NiAuF (Cmc21), (010) surface, ending in half a plane of Ni over F and, on the other side, ending in half a plane of Ni over Au by r²SCAN → mean surface energy γ 1.20 J/m2, azimuthally averaged mean surface stress (tensile > 0) -0.8 N/m
Ba<sub>2</sub>Ru<sub>7</sub>O<sub>18</sub> (P-1, No. 2), (010) slab, terminated by half a layer of RuO<sub>2</sub>, with O beneath by r²SCAN → sphere-integrated magnetic moment of the topmost ruthenium atoms 0.28 μ_B
InTa0.5Nb0.5O4 (P2/c), random alloy by r²SCAN → enthalpy of mixing -0.1 meV per atom, regular-solution interaction parameter -0.001 eV per shared site, density 7.23 g/cc, volume expansion relative to Vegard's rule 0.0 %
Ag2MgSiSe3S (Cm), N on Se's site, site 4b at 0.11 0.23 0.71 by r2SCAN with HSE06 band edges → (0/-) CTL above the VBM 0.21 eV, (0/-) CTL below the CBM 1.69 eV
CuAl<sub>3</sub>P<sub>2</sub>Se<sub>2</sub> (P-4m2, No. 115), V<sub>Se</sub> by r2SCAN with HSE06 band edges → unpaired-spin count for q = +2 0.00, unpaired-spin count for q = 0 0.00, unpaired-spin count for q = -1 1, unpaired-spin count for q = -2 0.00
CaZn2As2 (P-3m1), As vacancy by r2SCAN with HSE06 band edges → emission bandwidth at room temperature for hole capture by a center of charge 0 0.29 eV
Mg3WO6 (R-3), O vacancy, site 18f at 0.02 0.2 0.4, in the growth that favours it most by r2SCAN with HSE06 band edges (remark: further charges may be stable) → formation energy (charge +2, Fermi level at VBM) -5.23 eV, formation energy (charge +1, Fermi level at VBM) -1.44 eV, formation energy (charge 0, Fermi level at VBM) 2.71 eV
TiNb<sub>3</sub>O<sub>6</sub> (R-3, No. 148), V<sub>Ti</sub>, optimal growth conditions for forming the defect by r2SCAN with HSE06 band edges → defect formation energy E^f for a mid-gap Fermi level 4.05 eV